We ran optB88-vdW on the indium oxide In2O in Pn-3m, No. 224 and found that its N(E) within ~0.2 eV of EF is 0.641 states/eV per atom. When MgLiF3 in Pm-3m is calculated with WC, the ΔEf is -3.2 eV/atom.